{"compound": "SrCr2SnO6", "space_group": "R3", "system": "at 300 K", "method": "r2SCAN+U", "cubic forces at classical thermal displacements percent of harmonic": 14, "four phonon percent of heat carrying phonons scattering": 4, "tunnelling percent of conductivity": 2}
{"compound": "tetragonal beryllium zinc tin arsenide (BeZnSn₂As₄)", "space_group": "I4̄2m", "system": "at 600 K", "method": "r2SCAN meta-GGA", "cubic forces at classical thermal displacements percent of harmonic": 24, "four phonon percent of heat carrying phonons scattering": 18, "tunnelling percent of conductivity": 1}
{"compound": "orthorhombic nickel uranium oxide (NiUO₄)", "space_group": "Imma", "system": "at 600 K", "method": "r2SCAN+U", "cubic forces at classical thermal displacements percent of harmonic": 19, "four phonon percent of heat carrying phonons scattering": 13, "tunnelling percent of conductivity": 17}
{"compound": "NaErO2", "space_group": "R-3m", "system": "at 600 K", "method": "r2SCAN meta-GGA", "cubic forces at classical thermal displacements percent of harmonic": 25, "four phonon percent of heat carrying phonons scattering": 16, "tunnelling percent of conductivity": 6}
{"compound": "AgCuF6", "space_group": "R-3", "system": "at 600 K", "method": "r2SCAN meta-GGA", "cubic forces at classical thermal displacements percent of harmonic": 29, "four phonon percent of heat carrying phonons scattering": 16, "tunnelling percent of conductivity": 10}
{"compound": "trigonal iron chromium iridium oxide (FeCrIrO₆)", "space_group": "P3̄1c", "system": "at 300 K", "method": "r2SCAN+U", "cubic forces at classical thermal displacements percent of harmonic": 16, "four phonon percent of heat carrying phonons scattering": 3, "tunnelling percent of conductivity": 6}
{"compound": "BaBe2N2", "space_group": "I4/mcm", "system": "at 300 K", "method": "r2SCAN meta-GGA", "cubic forces at classical thermal displacements percent of harmonic": 14, "four phonon percent of heat carrying phonons scattering": 9, "tunnelling percent of conductivity": 2}
{"compound": "monoclinic ordered BaTe₀.₅Se₂.₅", "space_group": "Cm", "system": "at 300 K", "method": "r2SCAN+rVV10", "cubic forces at classical thermal displacements percent of harmonic": 25, "four phonon percent of heat carrying phonons scattering": 9, "tunnelling percent of conductivity": 14}
{"compound": "NiVO4", "space_group": "C2/m", "system": "at 600 K", "method": "r2SCAN+U", "cubic forces at classical thermal displacements percent of harmonic": 21, "four phonon percent of heat carrying phonons scattering": 14, "tunnelling percent of conductivity": 14}
{"compound": "orthorhombic barium niobium oxide (BaNb₈O₁₄)", "space_group": "Pbam", "system": "at 600 K", "method": "r2SCAN meta-GGA", "cubic forces at classical thermal displacements percent of harmonic": 19, "four phonon percent of heat carrying phonons scattering": 6, "tunnelling percent of conductivity": 19}
{"compound": "monoclinic Sr₂Bi₂O₂Se₃", "space_group": "C2/m", "system": "at 300 K", "method": "r2SCAN meta-GGA", "cubic forces at classical thermal displacements percent of harmonic": 20, "four phonon percent of heat carrying phonons scattering": 13, "tunnelling percent of conductivity": 13}
{"compound": "orthorhombic copper indium tin sulfide (CuInSnS₄)", "space_group": "Imma", "system": "at 600 K", "method": "r2SCAN meta-GGA", "cubic forces at classical thermal displacements percent of harmonic": 27, "four phonon percent of heat carrying phonons scattering": 19, "tunnelling percent of conductivity": 14}